Computed values

[DFT-HSE06] MoNa2OCl5 (I4mm): E_form = -1.49 eV/atom
[EAM (force field)] Al4Cu3Pt (P4/mmm) (remark: doubtful: it relaxed to a cell whose proportions differ from the given one's by over 8%): volume per atom = 14.8 Å³ per atom
[DFT-HSE06] ZnHg2Mg2S5 (R3m): computed lowest direct bandgap = 1.513 eV
[PET-OMat-S (machine-learned potential)] NiCo3Lu2Si4 (I2_12_12_1): polycrystalline shear wave velocity = 3.209 km/s, elastic Debye temperature θ_D = 437.7 K
[BEEF-vdW] Co4Ir2MoTa (Cmmm): net magnetic moment μ = 0.14 Bohr magnetons per atom
[DFT-r2SCAN] ZrTi3O (Pm-3m): compression modulus = 145 GPa
[HSE12] Zn2Fe2LaC (P4/mmm): net magnetic moment μ = 0.99 Bohr magnetons per atom
[PET-MAD-S 1.6 (machine-learned potential)] ZrCu2Tl2Se4 (C2/m), +1% biaxial strain in the (001) plane: volume per atom = 23.9 Å³ per atom
[PBEsol+DMFT] L12 TaCo3 (Pm-3m), +3% uniaxial strain along [111]: maximum long-time d-shell magnetic moment in the paramagnetic phase = 0.235 μ_B, maximum instantaneous local moment of a d shell = 1.447 μ_B, quasiparticle mass enhancement = 1.513
[DFT-r2SCAN] SnCu5 (Cmmm), at 4 GPa: largest Sn–ligand distance in the first coordination shell = 2.677 Å, dilatation ΔV/V = -2.683 %
[DFT-PBEsol] MoCuF6 (R-3): electronic density of states near the Fermi level (within about 0.2 eV) = 0.742 states/eV per atom, spin polarisation of the electronic states near the Fermi level = 100 %, largest single-site spin moment (m_max) = 1.131 μ_B
[mBEEF] Rb2VBr5 (I4mm), -0.8% uniaxial strain along [001]: net magnetic moment μ = 0.25 Bohr magnetons per atom